Simulation summary

trigonal TiTcGa (P$\bar{3}$m1, No. 164) | r2SCAN | maximum local magnetic moment 0.20 μ_B | saturation magnetic polarisation J$_{s}$ 0.05 T | magnitude of the spin polarization at the Fermi level 13 %
rhombohedral Ba$_{15}$PbZr$_{12}$Ti$_{4}$O$_{48}$ (R3m, No. 160) | r2SCANh | theoretical band-gap energy 4.14 eV
tetragonal Ta$_{5}$W$_{3}$ (111) surface (P4/mmm, No. 123) | r2SCAN+rVV10 | E$_{surf}$ 3.40 J/m^2
orthorhombic V$_{36}$C$_{23}$S (Pmm2, No. 25), no spin | r2SCAN | theoretical band-gap energy 0.00 eV